Relaxed structures from a DFT study of Ru at the coincidence interface of Mo(110) with bcc Ta(110)

They can include metastable forms and reference structures, such as a clean host or a free molecule. Learned potentials proposed many of the starting structures, and made any amorphous part.

A periodic cell (Mo54RuTa32), relaxed in r2SCAN with the first 17 atoms held:
87
Lattice="8.1857 0 0 -2.7286 7.7175 0 -0.6268 1.2572 22.9193" pbc="T T T"
Ta 3.364 1.287 19.558
Ta 6.138 2.074 19.581
Ta 0.764 3.126 19.567
Ta 3.575 4.18 19.581
Ta -1.836 4.964 19.558
Ta 0.819 6.128 19.581
Ta 3.491 6.987 19.611
Ta -2.021 7.843 19.581
Mo 5.173 5.881 21.932
Mo 1.683 8.348 21.932
Mo 3.439 3.192 22.01
Mo 6.141 3.328 22.01
Mo -0.281 5.822 22.01
Mo 2.494 5.797 21.977
Mo -1.053 8.415 22.01
Mo 4.36 8.436 21.977
Mo 0.693 3.268 22.154
Mo 0.416 0.716 1.313
Mo 3.182 0.689 1.301
Mo 5.889 0.715 1.312
Mo -0.532 3.319 1.303
Mo 2.236 3.287 1.312
Mo 4.953 3.296 1.321
Mo 1.334 5.85 1.314
Mo -1.412 5.872 1.315
Mo 4.056 5.862 1.289
Mo 1.328 2.002 3.524
Mo 4.056 2.004 3.526
Mo 6.784 2 3.528
Mo 0.418 4.577 3.526
Mo 3.145 4.575 3.533
Mo 5.867 4.577 3.527
Mo -0.493 7.146 3.522
Mo 2.24 7.145 3.529
Mo 4.965 7.147 3.534
Mo 0.415 0.714 5.761
Mo 3.145 0.712 5.767
Mo 5.873 0.713 5.762
Mo -0.495 3.289 5.762
Mo 2.235 3.287 5.764
Mo 4.963 3.285 5.762
Mo -1.401 5.86 5.766
Mo 1.329 5.859 5.76
Mo 4.055 5.86 5.762
Mo 1.322 2.004 7.992
Mo 4.051 1.995 7.986
Mo 6.784 1.998 7.993
Mo 0.413 4.576 7.993
Mo 3.143 4.572 7.996
Mo 5.875 4.575 7.993
Mo 2.241 7.142 7.993
Mo 4.969 7.144 7.993
Mo -0.487 7.152 7.969
Mo 0.433 0.692 10.204
Mo 3.145 0.714 10.2
Mo 5.885 0.706 10.212
Mo -0.494 3.279 10.204
Mo 2.225 3.293 10.212
Mo 4.961 3.28 10.184
Mo -1.407 5.851 10.195
Mo 1.3 5.865 10.206
Mo 4.047 5.854 10.204
Ru 5.813 4.485 12.426
Ta 6.902 1.95 12.501
Ta 1.42 1.995 12.541
Ta 4.143 2.124 12.466
Ta 0.265 4.554 12.526
Ta 3.062 4.669 12.503
Ta 5.003 6.996 12.516
Ta 2.201 7.232 12.536
Ta -0.5 7.13 12.578
Ta -1.863 5.181 14.876
Ta 3.407 1.098 14.957
Ta 6.076 2.197 15.039
Ta 0.74 3.162 15.041
Ta 3.585 3.99 15.044
Ta 0.902 5.983 14.969
Ta 3.542 6.973 15.026
Ta -2.053 8.048 14.969
Ta 7.552 1.202 17.29
Ta 2.096 2.159 17.291
Ta 4.864 3.125 17.26
Ta -0.577 4.099 17.263
Ta 2.165 5.058 17.297
Ta 4.892 6.027 17.262
Ta -0.597 6.982 17.269
Ta 2.11 7.936 17.276

A periodic cell (Mo54RuTa32), relaxed in r2SCAN with the first 17 atoms held:
87
Lattice="8.1857 0 0 -2.7286 7.7175 0 -0.6268 1.2572 22.9193" pbc="T T T"
Ta 3.364 1.287 19.558
Ta 6.138 2.074 19.581
Ta 0.764 3.126 19.567
Ta 3.575 4.18 19.581
Ta -1.836 4.964 19.558
Ta 0.819 6.128 19.581
Ta 3.491 6.987 19.611
Ta -2.021 7.843 19.581
Mo 5.173 5.881 21.932
Mo 1.683 8.348 21.932
Mo 3.439 3.192 22.01
Mo 6.141 3.328 22.01
Mo -0.281 5.822 22.01
Mo 2.494 5.797 21.977
Mo -1.053 8.415 22.01
Mo 4.36 8.436 21.977
Mo 0.693 3.268 22.154
Mo 0.415 0.718 1.312
Mo 3.182 0.689 1.301
Mo 5.888 0.715 1.313
Mo -0.535 3.32 1.304
Mo 2.235 3.287 1.312
Mo 4.952 3.296 1.322
Mo -1.412 5.872 1.316
Mo 1.334 5.85 1.314
Mo 4.055 5.862 1.29
Mo 1.325 2.002 3.526
Mo 4.053 2.005 3.525
Mo 6.782 2.001 3.527
Mo 0.416 4.577 3.526
Mo 3.142 4.576 3.533
Mo 5.864 4.577 3.53
Mo -0.497 7.146 3.521
Mo 2.238 7.145 3.529
Mo 4.962 7.147 3.534
Mo 0.412 0.716 5.758
Mo 3.148 0.71 5.772
Mo 5.869 0.713 5.762
Mo -0.503 3.293 5.768
Mo 2.23 3.287 5.758
Mo 4.96 3.288 5.761
Mo -1.406 5.862 5.765
Mo 1.326 5.86 5.762
Mo 4.051 5.86 5.765
Mo 1.321 2.001 7.989
Mo 4.047 1.997 7.987
Mo 6.774 1.998 7.995
Mo 0.408 4.578 7.989
Mo 3.134 4.564 7.983
Mo 5.852 4.588 8.008
Mo -0.494 7.145 7.976
Mo 2.251 7.132 8.003
Mo 4.969 7.152 7.976
Mo 0.419 0.683 10.188
Mo 3.141 0.709 10.188
Mo 5.871 0.706 10.196
Mo -0.497 3.28 10.187
Mo 2.227 3.298 10.193
Mo 4.962 3.287 10.209
Mo -1.411 5.853 10.191
Mo 1.291 5.867 10.195
Ru 4.035 5.863 10.228
Mo 5.78 4.475 12.433
Ta 6.88 1.938 12.471
Ta 1.402 1.986 12.53
Ta 4.107 2.087 12.462
Ta 0.271 4.549 12.507
Ta 3.03 4.657 12.479
Ta 4.989 7.019 12.488
Ta 2.193 7.221 12.527
Ta -0.506 7.127 12.571
Ta -1.84 5.197 14.926
Ta 3.406 1.087 14.973
Ta 6.076 2.191 15.032
Ta 0.732 3.163 15.032
Ta 3.607 3.974 15.03
Ta 0.919 5.978 14.964
Ta 3.56 6.942 15.009
Ta -2.055 8.055 14.966
Ta 7.552 1.196 17.287
Ta 2.094 2.157 17.293
Ta 4.863 3.119 17.263
Ta -0.574 4.093 17.268
Ta 2.17 5.056 17.292
Ta 4.894 6.025 17.266
Ta -0.592 6.981 17.273
Ta 2.116 7.93 17.277

A periodic cell (Mo54RuTa32), relaxed in r2SCAN with the first 17 atoms held:
87
Lattice="8.1857 0 0 -2.7286 7.7175 0 -0.6268 1.2572 22.9193" pbc="T T T"
Ta 3.364 1.287 19.558
Ta 6.138 2.074 19.581
Ta 0.764 3.126 19.567
Ta 3.575 4.18 19.581
Ta -1.836 4.964 19.558
Ta 0.819 6.128 19.581
Ta 3.491 6.987 19.611
Ta -2.021 7.843 19.581
Mo 5.173 5.881 21.932
Mo 1.683 8.348 21.932
Mo 3.439 3.192 22.01
Mo 6.141 3.328 22.01
Mo -0.281 5.822 22.01
Mo 2.494 5.797 21.977
Mo -1.053 8.415 22.01
Mo 4.36 8.436 21.977
Mo 0.693 3.268 22.154
Mo 0.416 0.717 1.313
Mo 3.181 0.69 1.3
Mo 5.888 0.714 1.312
Mo -0.533 3.318 1.304
Mo 2.236 3.288 1.312
Mo 4.953 3.296 1.322
Mo 1.334 5.85 1.313
Mo -1.412 5.872 1.315
Mo 4.057 5.862 1.29
Mo 1.327 2.001 3.525
Mo 4.056 2.004 3.525
Mo 6.784 2 3.527
Mo 0.418 4.576 3.526
Mo 3.144 4.575 3.532
Mo 5.867 4.577 3.53
Mo -0.493 7.145 3.52
Mo 2.239 7.145 3.53
Mo 4.963 7.147 3.533
Mo 0.414 0.715 5.763
Mo 3.141 0.717 5.772
Mo 5.872 0.711 5.757
Mo -0.496 3.288 5.764
Mo 2.235 3.287 5.762
Mo 4.964 3.286 5.76
Mo -1.401 5.86 5.764
Mo 1.328 5.86 5.756
Mo 4.059 5.856 5.768
Mo 1.306 2.014 8.003
Mo 4.051 1.995 7.986
Mo 6.776 1.992 7.981
Mo 0.419 4.582 7.973
Mo 3.144 4.566 7.995
Mo 5.892 4.562 8.007
Mo -0.493 7.146 7.976
Mo 2.236 7.144 7.989
Mo 4.969 7.145 7.99
Mo 0.435 0.69 10.191
Mo 3.138 0.713 10.187
Mo 5.886 0.716 10.192
Ru -0.485 3.276 10.23
Mo 2.226 3.286 10.195
Mo 4.961 3.29 10.207
Mo -1.407 5.852 10.189
Mo 1.293 5.854 10.189
Mo 4.044 5.858 10.185
Mo 5.806 4.462 12.431
Ta 6.898 1.931 12.47
Ta 1.411 1.987 12.534
Ta 4.117 2.086 12.461
Ta 0.287 4.552 12.501
Ta 3.053 4.651 12.473
Ta 4.994 7.013 12.491
Ta 2.198 7.22 12.526
Ta -0.501 7.127 12.57
Ta -1.849 5.198 14.923
Ta 3.401 1.089 14.973
Ta 6.065 2.202 15.025
Ta 0.716 3.166 15.027
Ta 3.588 3.979 15.034
Ta 0.913 5.981 14.967
Ta 3.552 6.95 15.015
Ta -2.058 8.056 14.965
Ta 7.55 1.198 17.285
Ta 2.093 2.159 17.291
Ta 4.862 3.118 17.263
Ta -0.576 4.096 17.267
Ta 2.165 5.055 17.294
Ta 4.889 6.024 17.267
Ta -0.596 6.982 17.274
Ta 2.113 7.93 17.279

A periodic cell (Mo54RuTa32), relaxed in r2SCAN with the first 17 atoms held:
87
Lattice="8.1857 0 0 -2.7286 7.7175 0 -0.6268 1.2572 22.9193" pbc="T T T"
Ta 3.364 1.287 19.558
Ta 6.138 2.074 19.581
Ta 0.764 3.126 19.567
Ta 3.575 4.18 19.581
Ta -1.836 4.964 19.558
Ta 0.819 6.128 19.581
Ta 3.491 6.987 19.611
Ta -2.021 7.843 19.581
Mo 5.173 5.881 21.932
Mo 1.683 8.348 21.932
Mo 3.439 3.192 22.01
Mo 6.141 3.328 22.01
Mo -0.281 5.822 22.01
Mo 2.494 5.797 21.977
Mo -1.053 8.415 22.01
Mo 4.36 8.436 21.977
Mo 0.693 3.268 22.154
Mo 0.418 0.718 1.313
Mo 3.184 0.691 1.302
Mo 5.89 0.716 1.313
Mo -0.531 3.32 1.305
Mo 2.238 3.289 1.312
Mo 4.956 3.297 1.321
Mo -1.41 5.874 1.317
Mo 1.335 5.852 1.314
Mo 4.057 5.863 1.29
Mo 1.33 2.003 3.525
Mo 4.058 2.007 3.525
Mo 6.787 2.002 3.529
Mo 0.421 4.58 3.526
Mo 3.147 4.578 3.535
Mo 5.869 4.579 3.529
Mo -0.492 7.148 3.523
Mo 2.242 7.147 3.527
Mo 4.967 7.149 3.535
Mo 0.418 0.719 5.766
Mo 3.149 0.717 5.768
Mo 5.877 0.717 5.763
Mo -0.491 3.291 5.762
Mo 2.24 3.293 5.757
Mo 4.972 3.286 5.768
Mo -1.398 5.865 5.766
Mo 1.327 5.866 5.768
Mo 4.057 5.862 5.756
Mo 1.335 2.012 7.979
Mo 4.057 1.996 7.989
Mo 6.805 1.991 8.006
Mo 0.418 4.577 7.991
Mo 3.149 4.574 7.995
Mo 5.883 4.582 7.996
Mo 4.966 7.142 7.979
Mo -0.505 7.165 7.989
Mo 2.241 7.15 7.991
Ru 0.45 0.693 10.24
Mo 3.153 0.718 10.189
Mo 5.883 0.711 10.197
Mo -0.48 3.28 10.193
Mo 2.224 3.281 10.193
Mo 4.978 3.295 10.204
Mo -1.395 5.855 10.186
Mo 1.302 5.873 10.19
Mo 4.056 5.878 10.187
Mo 5.8 4.47 12.439
Ta 6.899 1.944 12.469
Ta 1.418 1.991 12.532
Ta 4.122 2.089 12.462
Ta 0.293 4.555 12.501
Ta 3.056 4.659 12.475
Ta 5.001 7.025 12.483
Ta 2.204 7.227 12.529
Ta -0.497 7.131 12.562
Ta -1.849 5.199 14.931
Ta 3.396 1.087 14.972
Ta 6.058 2.187 15.025
Ta 0.706 3.162 15.028
Ta 3.586 3.971 15.034
Ta 0.912 5.981 14.963
Ta 3.555 6.94 15.015
Ta -2.063 8.059 14.955
Ta 7.548 1.197 17.284
Ta 2.09 2.158 17.292
Ta 4.858 3.118 17.267
Ta -0.58 4.095 17.267
Ta 2.165 5.055 17.292
Ta 4.889 6.023 17.267
Ta -0.598 6.981 17.271
Ta 2.111 7.928 17.279

A periodic cell (Mo54RuTa32), relaxed in r2SCAN with the first 17 atoms held:
87
Lattice="8.1857 0 0 -2.7286 7.7175 0 -0.6268 1.2572 22.9193" pbc="T T T"
Ta 3.364 1.287 19.558
Ta 6.138 2.074 19.581
Ta 0.764 3.126 19.567
Ta 3.575 4.18 19.581
Ta -1.836 4.964 19.558
Ta 0.819 6.128 19.581
Ta 3.491 6.987 19.611
Ta -2.021 7.843 19.581
Mo 5.173 5.881 21.932
Mo 1.683 8.348 21.932
Mo 3.439 3.192 22.01
Mo 6.141 3.328 22.01
Mo -0.281 5.822 22.01
Mo 2.494 5.797 21.977
Mo -1.053 8.415 22.01
Mo 4.36 8.436 21.977
Mo 0.693 3.268 22.154
Mo 0.417 0.72 1.313
Mo 3.183 0.693 1.301
Mo 5.888 0.719 1.312
Mo -0.533 3.321 1.304
Mo 2.235 3.291 1.312
Mo 4.952 3.3 1.322
Mo -1.412 5.875 1.316
Mo 1.334 5.853 1.313
Mo 4.056 5.865 1.291
Mo 1.326 2.007 3.524
Mo 4.055 2.01 3.525
Mo 6.783 2.005 3.53
Mo 0.417 4.582 3.527
Mo 3.143 4.581 3.534
Mo 5.867 4.581 3.529
Mo -0.495 7.15 3.523
Mo 2.239 7.15 3.529
Mo 4.963 7.153 3.534
Mo 0.418 0.718 5.769
Mo 3.146 0.72 5.768
Mo 5.871 0.723 5.757
Mo -0.497 3.294 5.757
Mo 2.233 3.296 5.764
Mo 4.957 3.298 5.768
Mo -1.402 5.869 5.766
Mo 1.327 5.867 5.765
Mo 4.052 5.868 5.762
Mo 1.325 2.012 7.991
Mo 4.045 2.004 7.99
Mo 6.779 2.009 7.994
Mo 0.407 4.577 7.978
Mo 3.123 4.593 8.008
Mo 5.872 4.589 7.996
Mo -0.473 7.143 7.989
Mo 2.24 7.16 7.98
Mo 4.964 7.152 7.992
Mo 0.435 0.702 10.187
Mo 3.14 0.726 10.189
Mo 5.868 0.707 10.193
Mo -0.48 3.3 10.188
Mo 2.224 3.299 10.198
Mo 4.96 3.308 10.204
Mo -1.411 5.866 10.186
Ru 1.289 5.884 10.242
Mo 4.037 5.873 10.192
Mo 5.79 4.477 12.44
Ta 1.408 1.999 12.533
Ta 6.888 1.951 12.47
Ta 4.112 2.096 12.463
Ta 0.282 4.565 12.499
Ta 3.045 4.665 12.476
Ta 4.988 7.031 12.486
Ta 2.194 7.233 12.528
Ta -0.504 7.137 12.562
Ta -1.842 5.196 14.931
Ta 3.405 1.083 14.972
Ta 6.07 2.186 15.031
Ta 0.721 3.164 15.032
Ta 3.596 3.965 15.03
Ta 0.919 5.977 14.955
Ta 3.561 6.929 15.01
Ta -2.055 8.056 14.962
Ta 7.553 1.195 17.286
Ta 2.094 2.156 17.293
Ta 4.862 3.116 17.268
Ta -0.576 4.093 17.268
Ta 2.168 5.052 17.29
Ta 4.892 6.021 17.267
Ta -0.593 6.979 17.272
Ta 2.115 7.927 17.279

A periodic cell (Mo54RuTa32), relaxed in r2SCAN with the first 17 atoms held:
87
Lattice="8.1857 0 0 -2.7286 7.7175 0 -0.6268 1.2572 22.9193" pbc="T T T"
Ta 3.364 1.287 19.558
Ta 6.138 2.074 19.581
Ta 0.764 3.126 19.567
Ta 3.575 4.18 19.581
Ta -1.836 4.964 19.558
Ta 0.819 6.128 19.581
Ta 3.491 6.987 19.611
Ta -2.021 7.843 19.581
Mo 5.173 5.881 21.932
Mo 1.683 8.348 21.932
Mo 3.439 3.192 22.01
Mo 6.141 3.328 22.01
Mo -0.281 5.822 22.01
Mo 2.494 5.797 21.977
Mo -1.053 8.415 22.01
Mo 4.36 8.436 21.977
Mo 0.693 3.268 22.154
Mo 0.417 0.719 1.313
Mo 3.183 0.691 1.302
Mo 5.889 0.717 1.312
Mo -0.532 3.321 1.304
Mo 2.236 3.289 1.312
Mo 4.953 3.298 1.321
Mo -1.412 5.874 1.316
Mo 1.334 5.851 1.313
Mo 4.056 5.863 1.291
Mo 1.328 2.005 3.523
Mo 4.056 2.007 3.527
Mo 6.784 2.002 3.528
Mo 0.419 4.58 3.528
Mo 3.144 4.578 3.532
Mo 5.868 4.58 3.529
Mo -0.493 7.148 3.521
Mo 2.24 7.148 3.528
Mo 4.964 7.15 3.535
Mo 0.413 0.719 5.763
Mo 3.148 0.717 5.767
Mo 5.873 0.718 5.765
Mo -0.493 3.294 5.756
Mo 2.241 3.287 5.769
Mo 4.964 3.29 5.761
Mo -1.406 5.869 5.77
Mo 1.328 5.862 5.756
Mo 4.055 5.865 5.761
Mo 1.327 2.002 7.988
Mo 4.071 1.99 8.002
Mo 6.787 2.01 7.983
Mo 0.414 4.58 7.988
Mo 3.147 4.578 7.996
Mo 5.875 4.581 7.994
Mo 2.231 7.142 7.976
Mo -0.49 7.156 7.976
Mo 4.95 7.163 8.002
Mo 0.437 0.699 10.193
Mo 3.144 0.719 10.19
Ru 5.879 0.713 10.236
Mo -0.491 3.271 10.187
Mo 2.231 3.292 10.191
Mo 4.966 3.306 10.208
Mo -1.408 5.863 10.185
Mo 1.309 5.883 10.19
Mo 4.042 5.871 10.192
Mo 5.802 4.47 12.433
Ta 6.899 1.942 12.476
Ta 1.418 1.996 12.531
Ta 4.12 2.088 12.464
Ta 0.291 4.559 12.501
Ta 3.054 4.662 12.477
Ta 4.995 7.028 12.491
Ta 2.196 7.229 12.526
Ta -0.501 7.134 12.568
Ta -1.847 5.192 14.928
Ta 3.403 1.086 14.968
Ta 6.066 2.189 15.032
Ta 0.713 3.162 15.03
Ta 3.592 3.972 15.036
Ta 0.917 5.982 14.966
Ta 3.555 6.935 15.011
Ta -2.058 8.056 14.964
Ta 7.552 1.197 17.287
Ta 2.094 2.157 17.292
Ta 4.862 3.116 17.266
Ta -0.575 4.094 17.267
Ta 2.168 5.054 17.294
Ta 4.89 6.022 17.265
Ta -0.596 6.981 17.273
Ta 2.114 7.927 17.279

A periodic cell (Mo54RuTa32), relaxed in r2SCAN with the first 17 atoms held:
87
Lattice="8.1857 0 0 -2.7286 7.7175 0 -0.6268 1.2572 22.9193" pbc="T T T"
Ta 3.364 1.287 19.558
Ta 6.138 2.074 19.581
Ta 0.764 3.126 19.567
Ta 3.575 4.18 19.581
Ta -1.836 4.964 19.558
Ta 0.819 6.128 19.581
Ta 3.491 6.987 19.611
Ta -2.021 7.843 19.581
Mo 5.173 5.881 21.932
Mo 1.683 8.348 21.932
Mo 3.439 3.192 22.01
Mo 6.141 3.328 22.01
Mo -0.281 5.822 22.01
Mo 2.494 5.797 21.977
Mo -1.053 8.415 22.01
Mo 4.36 8.436 21.977
Mo 0.693 3.268 22.154
Mo 0.417 0.719 1.312
Mo 3.183 0.692 1.301
Mo 5.889 0.717 1.31
Mo -0.532 3.321 1.304
Mo 2.236 3.289 1.311
Mo 4.954 3.298 1.319
Mo -1.411 5.874 1.313
Mo 1.335 5.852 1.311
Mo 4.057 5.864 1.292
Mo 1.328 2.005 3.527
Mo 4.056 2.009 3.523
Mo 6.785 2.002 3.525
Mo 0.419 4.58 3.524
Mo 3.146 4.58 3.524
Mo 5.872 4.577 3.535
Mo -0.494 7.148 3.519
Mo 4.964 7.148 3.526
Mo 2.236 7.152 3.533
Mo 0.412 0.714 5.746
Mo 2.241 3.299 5.746
Mo 3.134 0.727 5.779
Mo 5.876 0.719 5.759
Mo -0.481 3.284 5.775
Mo 4.962 3.289 5.757
Mo -1.399 5.869 5.762
Mo 1.328 5.86 5.758
Mo 4.056 5.865 5.76
Ru 1.327 2.009 7.988
Mo 4.057 2.002 7.976
Mo 6.778 2.002 7.981
Mo 0.415 4.583 7.981
Mo 3.138 4.566 7.982
Mo 5.88 4.579 7.986
Mo -0.488 7.149 7.965
Mo 2.234 7.151 7.98
Mo 4.976 7.161 7.979
Mo 0.433 0.692 10.191
Mo 3.135 0.727 10.168
Mo 5.882 0.713 10.188
Mo -0.469 3.273 10.168
Mo 2.233 3.298 10.2
Mo 4.968 3.298 10.2
Mo -1.405 5.862 10.18
Mo 1.302 5.869 10.185
Mo 4.042 5.869 10.187
Mo 5.806 4.468 12.431
Ta 6.9 1.936 12.471
Ta 1.415 1.991 12.526
Ta 4.119 2.096 12.463
Ta 0.291 4.557 12.495
Ta 3.048 4.664 12.5
Ta 4.992 7.019 12.502
Ta 2.194 7.232 12.525
Ta -0.504 7.131 12.565
Ta -1.846 5.192 14.93
Ta 3.404 1.087 14.973
Ta 6.07 2.183 15.031
Ta 0.716 3.166 15.025
Ta 3.596 3.971 15.045
Ta 0.914 5.981 14.963
Ta 3.555 6.935 15.015
Ta -2.055 8.056 14.966
Ta 7.551 1.196 17.287
Ta 2.093 2.157 17.291
Ta 4.863 3.115 17.268
Ta -0.576 4.093 17.266
Ta 2.165 5.056 17.294
Ta 4.891 6.022 17.267
Ta -0.595 6.981 17.272
Ta 2.113 7.928 17.279

A slab (Mo54RuTa32), relaxed in r2SCAN with the first 17 atoms held:
87
Lattice="8.1857 0 0 -2.7286 7.7175 0 0 0 35.09" pbc="T T F"
Ta 0.708 0.125 13.314
Ta 3.364 1.287 13.292
Ta 6.138 2.074 13.314
Ta 0.764 3.126 13.301
Ta 3.575 4.18 13.314
Ta 6.35 4.964 13.292
Ta 0.819 6.128 13.314
Ta 3.491 6.987 13.344
Mo 4.412 0.63 15.666
Mo 1.676 0.697 15.743
Mo 7.089 0.718 15.71
Mo 3.439 3.192 15.743
Mo 6.141 3.328 15.743
Mo -0.281 5.822 15.743
Mo 2.494 5.797 15.71
Mo 5.173 5.881 15.666
Mo 0.693 3.268 15.888
Ru 6.232 5.038 4.825
Ta 4.888 3.14 6.399
Ta -0.612 6.941 6.398
Ta 4.869 0.214 6.456
Ta 7.597 1.184 6.486
Ta 2.142 2.143 6.46
Ta -0.569 4.062 6.546
Ta 2.139 5.039 6.489
Ta 4.84 6.023 6.537
Ta 0.767 0.208 8.694
Ta 3.494 1.188 8.653
Ta 6.224 2.143 8.694
Ta 0.806 3.09 8.747
Ta 3.509 4.086 8.696
Ta 0.776 6.014 8.696
Ta 3.469 6.994 8.731
Ta 6.235 5.039 8.799
Ta 4.84 0.241 10.999
Ta 7.58 1.177 11.005
Ta 2.129 2.155 11.018
Ta 4.876 3.126 11.009
Ta -0.573 4.066 11.025
Ta 2.139 5.061 11.013
Ta 4.87 6.008 11.014
Ta -0.601 6.961 11.008
Mo 2.556 1.948 17.95
Mo 3.429 7.119 17.941
Mo -0.21 1.975 17.964
Mo 5.262 1.973 17.96
Mo 1.609 4.547 17.961
Mo -1.162 4.576 17.954
Mo 4.325 4.553 17.969
Mo -2.039 7.131 17.964
Mo 0.708 7.107 17.964
Mo 1.607 0.687 20.173
Mo 4.341 0.686 20.177
Mo 7.066 0.69 20.184
Mo 0.699 3.261 20.172
Mo 3.428 3.263 20.173
Mo 6.155 3.259 20.176
Mo -0.209 5.836 20.174
Mo 2.518 5.834 20.184
Mo 5.24 5.837 20.179
Mo -0.213 1.972 22.412
Mo 2.518 1.973 22.41
Mo 5.244 1.975 22.41
Mo -1.121 4.548 22.41
Mo 1.609 4.549 22.412
Mo 4.338 4.547 22.41
Mo -2.03 7.117 22.411
Mo 0.697 7.121 22.41
Mo 3.427 7.12 22.41
Mo 1.609 0.688 24.651
Mo 4.337 0.687 24.652
Mo 7.066 0.69 24.653
Mo 0.698 3.26 24.653
Mo 3.426 3.259 24.651
Mo 6.155 3.261 24.651
Mo -0.213 5.833 24.652
Mo 2.516 5.831 24.652
Mo 5.245 5.833 24.653
Mo -0.212 1.974 26.769
Mo 2.52 1.972 26.772
Mo 5.245 1.974 26.773
Mo -1.125 4.548 26.773
Mo 1.607 4.546 26.769
Mo 4.336 4.546 26.773
Mo -2.031 7.119 26.774
Mo 0.697 7.118 26.773
Mo 3.426 7.119 26.774

A slab (Mo54RuTa32), relaxed in r2SCAN with the first 17 atoms held:
87
Lattice="8.1857 0 0 -2.7286 7.7175 0 0 0 35.09" pbc="T T F"
Ta 0.708 0.125 13.314
Ta 3.364 1.287 13.292
Ta 6.138 2.074 13.314
Ta 0.764 3.126 13.301
Ta 3.575 4.18 13.314
Ta 6.35 4.964 13.292
Ta 0.819 6.128 13.314
Ta 3.491 6.987 13.344
Mo 4.412 0.63 15.666
Mo 1.676 0.697 15.743
Mo 7.089 0.718 15.71
Mo 3.439 3.192 15.743
Mo 6.141 3.328 15.743
Mo -0.281 5.822 15.743
Mo 2.494 5.797 15.71
Mo 5.173 5.881 15.666
Mo 0.693 3.268 15.888
Ta 4.87 0.215 6.508
Ta 7.596 1.195 6.508
Ta 2.141 2.146 6.511
Ta 4.862 3.118 6.507
Ta -0.602 4.087 6.507
Ta 2.13 5.037 6.51
Ta 4.853 6.017 6.505
Ta -0.597 6.976 6.507
Ta 0.762 0.216 8.708
Ta 3.49 1.193 8.711
Ta 6.222 2.143 8.707
Ta 0.769 3.117 8.717
Ta 3.502 4.091 8.711
Ta 6.233 5.042 8.707
Ta 0.777 6.018 8.709
Ta 3.498 6.976 8.706
Ta 4.849 0.234 11.01
Ta 7.581 1.181 11.013
Ta 2.122 2.161 11.03
Ta 4.867 3.118 11.015
Ta -0.585 4.075 11.018
Ta 2.135 5.059 11.021
Ta 4.873 6.005 11.006
Ta -0.598 6.973 11.014
Mo 2.557 1.948 17.95
Mo 3.429 7.12 17.944
Mo -0.211 1.977 17.963
Mo 5.263 1.973 17.959
Mo 1.608 4.548 17.959
Mo -1.162 4.578 17.956
Mo 4.325 4.554 17.971
Mo -2.039 7.132 17.966
Mo 0.709 7.107 17.962
Mo 1.606 0.685 20.169
Mo 4.34 0.688 20.183
Mo 7.067 0.69 20.185
Mo 0.702 3.26 20.178
Mo 3.431 3.267 20.169
Mo 6.155 3.261 20.177
Mo -0.209 5.837 20.174
Mo 2.519 5.835 20.184
Mo 5.242 5.837 20.181
Mo -0.217 1.978 22.404
Mo 2.519 1.975 22.426
Mo 5.25 1.972 22.403
Mo 4.335 4.545 22.405
Mo -1.124 4.551 22.417
Mo 1.603 4.553 22.404
Mo -2.027 7.123 22.405
Mo 0.704 7.119 22.402
Mo 3.432 7.118 22.416
Mo 1.621 0.707 24.617
Mo 4.353 0.679 24.647
Mo 3.416 3.243 24.617
Mo 0.684 3.272 24.647
Mo 7.077 0.695 24.654
Mo 6.145 3.259 24.653
Mo -0.212 5.847 24.654
Mo 2.517 5.821 24.654
Mo 5.245 5.835 24.663
Mo 2.52 1.974 26.735
Mo 5.259 1.946 26.781
Mo -0.224 2.006 26.778
Mo 1.576 4.55 26.779
Mo 4.31 4.506 26.833
Mo 0.73 7.118 26.782
Mo -2.004 7.164 26.834
Mo -1.155 4.576 26.858
Mo 3.458 7.094 26.861
Ru 5.241 5.838 28.566
